At the HSE06+rVV10 on r2SCAN+rVV10 geometries level, a single Re atom on free-standing graphene with a six-atom hole (one ring) (remark: the same calculation in r2SCAN+rVV10 missed its lab check) shows an energy of the lowest-energy site referenced to the adatom on the pristine sheet of -8.23 eV.